With r2SCAN+U and HSE06, we obtain for FeCaGe2O6 (C2/c, No. 15) a strongest infrared line of 340 cm-1, a strongest infrared line's intensity of 1046 km/mol, a total infrared intensity of 5890 km/mol and a highest polar longitudinal frequency of 874 cm-1.
Calculations on Al2O3 (Pbca, No. 61) (at 600 K) with DFT-r2SCAN yield a median free path (heat carriers) of 14 nm, a median speed (heat carriers) of 6.0 km/s and a median lifetime (heat carriers) of 2.2 ps.
Calculations on In5IrLa (P4/mmm, No. 123) with DFT-r2SCAN yield a resistivity rise at 300 K of 0.35 % per K, a resistivity at 77 K of 3.0 μΩ cm, a resistivity of 8nm wire along best of three axes at 300 K of 28 μΩ cm, a current weighted mean free path at 300 K of 12 nm, a Drude lifetime at 300 K of 15 fs and an electronic thermal conductivity by Wiedemann Franz at 300 K of 49 W/(m K).
With HSE06 with spin–orbit coupling, we obtain for electrons as charge carriers in AlIn2AsSe3 (Cm, No. 8) a highest power factor over relaxation time (with a coefficient of at least 100 microvolt per K, 600 K) of 4.3 ×10¹⁰ W/(m K² s) and a highest power factor over relaxation time (with a coefficient of at least 100 microvolt per K, 900 K) of 9.1 ×10¹⁰ W/(m K² s).
With DFT-r2SCAN, we obtain for orthorhombic FeSe2 (remark: without LO-TO splitting) a highest zone-center phonon frequency of 317 cm-1.
Calculations on CuZnO3H3Cl (P2_1/m, No. 11) (at 300 K) with r2SCAN+rVV10 yield a frequency below which heat is carried (50%) of 48 cm-1 and a frequency below which heat is carried (90%) of 152 cm-1.
Calculations on ordered W0.5Mo0.5S2 (Cmm2, No. 35) with r2SCAN+rVV10 yield a percent change of axes for 1 percent of volume (a) of 0.07, a percent change of axes for 1 percent of volume (b) of 0.83 and a percent change of axes for 1 percent of volume (c) of 0.11.
With HSE06 with spin–orbit coupling, we obtain for mobile holes (h⁺) in MoW3Te6Se2 (P3m1, No. 156) a Seebeck coefficient at 900 K (doping 1e+18 per cm³) of -59 μV/K, a Seebeck coefficient at 900 K (doping 1e+19 per cm³) of 55 μV/K, a Seebeck coefficient at 900 K (doping 1e+20 per cm³) of 162 μV/K and a Seebeck coefficient at 900 K (doping 1e+21 per cm³) of 80 μV/K.